bare Ru(0001) surface, reaction Hf(OtBu)4 → Hf(OtBu)3* + OtBu* (Hf(OtBu)4 = tetrakis(tert-butoxo)hafnium) at a full inhibitor layer of butanethiol (bound by BuSH → C4H9S* + ½ H2; 5.7 per nm²), 1.57 nm² supercell, gas pressure 10 Pa by transition-state theory on optB88-vdW//r²SCAN+rVV10 (remark: not checked against measurements; a surface atom is drawn up, over an unknown barrier; from a constrained structure, not a true saddle; with estimated vibrations) → log10 of the first-order rate constant for reaction of the adsorbed species, in s⁻¹, at 250 °C -77.6
reaction IrCp(CO)2* → IrCp(CO)* + CO* on Al/Ir-terminated IrAl(110) by harmonic transition-state theory on r²SCAN+rVV10//rev-vdW-DF2 (remark: the same calculation in rev-vdW-DF2 missed its lab check on barriers) → log10 k_fwd (s⁻¹) at 200 °C 10.3, log10 k_fwd (s⁻¹) at 300 °C 10.7, log10 k_fwd (s⁻¹) at 400 °C 11.0, 300 °C reverse rate constant per site at unit coverages, log10(k/s⁻¹) 3.9, log10 of the reactive sticking probability at 300 °C 0.0
wurtzite aluminum nitride (#186), Cd_{Al} center, lowest-energy structure taken separately for each charge by HSE06 (remark: not checked against measurements) → trace of the relaxation volume tensor for q = -1, EF at the VBM 10.4 Å³, relaxation volume of the defect with charge -1, electron chemical potential at the CBM 3.4 Å³, formation energy shift per percent of tensile biaxial (001) strain, q = -1, at EF = EV -300 meV/%, ∂E_form/∂ε for [100] uniaxial loading with free lateral relaxation, tensile strain positive, charge -1, Fermi energy at the VBM -106 meV/%
a-InGaZnO4 (cooling rate 270 K/ps), O atom (bonded to 1 In, 1 Ga and 2 Zn; 3.59 Å from the defect) at an O vacancy (charge +2; the missing O was bonded to 1 In and 2 Ga; nearest metals Ga at 2.1 Å, In at 2.2 Å, Ga at 2.4 Å, Zn at 3.0 Å and Ga at 3.0 Å) by r2SCAN (remark: not checked against measurements; a learned potential made the glass; includes a lasting rearrangement of the glass; without the cell's charged background, about 0.2 eV higher per unit of positive charge; with the core hole its sign may differ) → initial-state O 1s binding energy relative to the average for oxygen in the defect-free film 0.17 eV, defect-induced initial-state shift in the O 1s binding energy of the same atom 0.02 eV
fluorinated monoclinic HfO2(-111), with 18.3 F per nm², C atom (bonded to 3 H and C; one of 2 alike) of intact adsorbed acetylacetone (enol), coverage 0.76 per nm² by PBEsol ΔSCF on r²SCAN+rVV10 geometries (remark: not checked against measurements; the surface is metastable, as it has a lower form; a bond of the surface opens) → C 1s core-level shift (CLS) referenced to the C atom bonded to 3 H and one C, 1.50 Å from the adjacent heavy atom, in an isolated acetylacetone molecule 1.33 eV
hydroxylated (101) face of α-cristobalite SiO2 with 4.9 OH nm⁻² present as single silanols, band of the O-H stretch of hydrogen-bonded OH bonded to Si (2 modes per cell) at the reacting site before the step Hf-O-H* + ZrCl4 → Hf-O-ZrCl3* + HCl (earlier: HfCl4 binds at O-H and loses Cl as HCl, then H2O replaces the grafted group's Cl with OH, releasing HCl (three times)), computational cell 1.6 nm² in area by r²SCAN+rVV10 (remark: such values missed their lab check in r2SCAN+rVV10) → harmonic wavenumber of the lowest mode in the band 3330 cm^-1, position of the band's highest-lying mode in the harmonic approximation 3359 cm^-1, harmonic vibrational wavenumber for light polarised along the surface normal 3355 cm^-1, harmonic frequency ω as probed by a surface-parallel IR field 3336 cm^-1
amorphous Ga-Zn oxide (Ga:Zn = 1:5), Zn atom (bonded to 4 O at 1.95 to 2.06 Å) (the lower in coupling of 2 such), defect-free, quenched sample 2 by r2SCAN (remark: such values missed their lab check; a learned potential made the glass) → ⁶⁷Zn quadrupole coupling constant (C_Q) -19.9 MHz, quadrupolar asymmetry 0.53
gas-phase oxidative addition of H2O to Ru(CO)3 to form RuH(OH)(CO)3 by PW6B95-D3(BJ)//ωB97X-D3(BJ) (remark: the same calculation in ωB97M-V missed its lab check on transition metals' reaction enthalpies) → enthalpy of reaction at 298 K -103.1 kJ mol⁻¹
zincblende indium(III) arsenide (#216), T = 300 K, BTE-RTA by PBEsol (partly with r²SCAN force constants) + Boltzmann transport (3- and 4-phonon and isotope scattering) (remark: the host's gap nearly or wholly closes in this functional) → phonon frequency f_10 at 10% of the accumulated κph 0.38 THz, phonon frequency f_50 at 50% of the accumulated κph 1.1 THz, phonon frequency f_90 at 90% of the accumulated κph 2.2 THz
RuSc2Si2 (#12), r²SCAN geometry, b < c < a setting by HSE06 + Boltzmann transport with a constant mean free path (remark: the same calculation in r2SCAN missed its lab check; a component's sign depends on the scattering that is assumed; so anisotropic that a polycrystal's value can lie far from the mean) → direction-averaged ordinary low-field Hall coefficient RH at 295 K (negative for electrons) 4.88 ×10⁻¹⁰ m³/C
the reaction 3 RhCl(PF3)2(g) + 11 SiH3Cl(g) → Rh3Si4(s) + 6 PF3(g) + 7 SiCl2(g) + 33/2 H2(g) by optB88-vdW//rev-vdW-DF2 (remark: this method missed its lab check, putting depositions too far uphill) → electronic reaction energy ΔEr 1.67 eV, reaction free energy at 200 °C with each gas at 1 bar -8.68 eV, reaction free energy at 300 °C with each gas at 1 bar -10.58 eV, reaction free energy at 400 °C with each gas at 1 bar -12.49 eV
3C-silicon carbide, Cr_{Si} center, charge state +2 by r2SCAN → interatomic separation r(Cr-C) for the 4 C atoms closest to Cr 1.86 Å, stretching force constant between chromium and each of its 4 nearest carbon atoms 13.2 eV/Å²